Computed values

Measurements on Pd (fcc (A1), Fm-3m) find a work function of 4.99 eV.
Q: What does HSEsol give for palladium(0001) [#166] (6.8 Å thin film) (remark: doubtful)?
A: The workfunction is 5.43 eV.

Task: estimate the r²SCAN+SOC result for the (010) surface of Y6C2NTe3 [C2/m] (5.6 Å film).
Answer: workfunction 3.24 eV

Task: estimate the GGA-PBEsol result for a slab cut parallel to the (100) plane of Al5Ni2Ti (ca. 8 Å thick, in the ordered crystal's own setting).
Answer: workfunction 4.53 eV

Task: estimate the LDA result for the (001) surface of TiCoP [Pnma] (13.5 Å film).
Answer: workfunction 3.81 eV